We ran PBEsol ΔSCF on HSE06 geometries on an O atom (bonded to 2 Al at 1.71 to 1.76 Å with an angle of 128°; 3.6 Å from the defect's centre; 3.6 Å into the amorphous Al2O3 from the interface) at an O vacancy (charge -2; 4.4 Å into the amorphous Al2O3 from the interface) in a stack of bilayer of a-Al₂O₃ on top of a-SiO₂ (remark: atoms' shifts narrowly missed their lab check; one small model of the interface; includes a wider rearrangement of the stack) and found that its core-level O 1s binding-energy shift (relative to the same atom without the defect) is -2.35 eV, its initial-state part of the O 1s shift (relative to the same atom without the defect) is -2.25 eV and its final-state (screening) part of the O 1s shift (relative to the same atom without the defect) is -0.10 eV.
We ran HSE06 ΔSCF on an O atom (bonded to 4 Al at 1.76 to 2.28 Å; 6.3 Å into the amorphous Al2O3 from the interface) in a stack of Al₂O₃/cation-terminated In₀.₅Ga₀.₅As(001) (remark: atoms' shifts narrowly missed their lab check; one small model of the interface; the alloy is an ordered stand-in) and found that its core-level O 1s binding-energy shift (relative to the mean line inside the amorphous Al2O3) is -0.40 eV.
When an O atom (in ClMoO2; bonded to Mo, and to Rh of the surface; one of 2 alike) of the adsorbed product of the step MoO2Cl2 → MoO2Cl* + Cl* on bare Rh(111) slab (adsorbate coverage of 1.01 per nm²) is calculated with r²SCAN ΔSCF on r²SCAN+rVV10 geometries (remark: not checked against measurements; the product may have lower forms), the core-level O 1s binding-energy shift (relative to O bonded to Mo in gaseous MoO2Cl2, after adding the adsorbate-free surface's work function) is -3.36 eV, the initial-state part of the O 1s shift (relative to O bonded to Mo in gaseous MoO2Cl2, after adding the adsorbate-free surface's work function) is -0.40 eV and the final-state (screening) part of the O 1s shift (relative to O bonded to Mo in gaseous MoO2Cl2, after adding the adsorbate-free surface's work function) is -2.96 eV.
We ran PBEsol ΔSCF on HSE06 geometries on an O atom (bonded to 2 Si at 1.68 to 1.69 Å and 1 Hf at 2.81 Å; 0.3 Å into the amorphous HfO2 from the interface) in a stack of HfO2 on Si(001) (remark: atoms' shifts narrowly missed their lab check; one small model of the interface) and found that its core-level O 1s binding-energy shift (relative to the mean line inside the amorphous HfO2) is 1.20 eV, its initial-state part of the O 1s shift (relative to the mean line inside the amorphous HfO2) is 1.15 eV and its final-state (screening) part of the O 1s shift (relative to the mean line inside the amorphous HfO2) is 0.05 eV.